Simulation summary

DFT-r2SCAN run on an O vacancy with 2 N in place of 2 O beside it near the interface of Al2O3 on Al0.25Ga0.75N(0001), 0.8 Å into the amorphous Al2O3 from interface 1, the Ga face, (0001), of Al0.25Ga0.75N against Al2O3 (remark: one site in one model; one charge is only metastable; the glass itself may hold the carrier; the same calculation in HSE06 missed its lab check) finished: transition level above valence band of Al0.25Ga0.75N (+4/+3) = -0.57 eV, transition level above valence band of Al0.25Ga0.75N (+3/+1) = -0.12 eV, transition level above valence band of Al0.25Ga0.75N (+2/+1) = -0.48 eV
HISS run on NH2-treated Ga dangling bond (N3 back-bonded) near the Si3N4/Al0.25Ga0.75N interface on the polar faces, in Al0.25Ga0.75N, 0.6 Å from the metal-polar Al0.25Ga0.75N(0001)/Si3N4 interface (no. 1) (remark: one site in one model; a metastable level in HSE06; a lower structure may be missing; the passivant also bonds to other atoms; the carrier is trapped on other atoms nearby; its depth differs with its charge; the same calculation in HSE06 missed its lab check) finished: transition level above valence band of Al0.25Ga0.75N (+2/+1) = 1.35 eV, transition level above valence band of Al0.25Ga0.75N (+2/0) = 1.09 eV
HISS run on an O vacancy near the interface of SiO2 on the polar faces of Al0.25Ga0.75N, 1.0 Å into the amorphous SiO2 from interface 1, the metal face, (0001), of Al0.25Ga0.75N against SiO2, at a site bonded to 1 Al + 1 Si (remark: one site in one model; the same calculation in HSE06 missed its lab check) finished: transition level above valence band of Al0.25Ga0.75N (0/-2) = 4.47 eV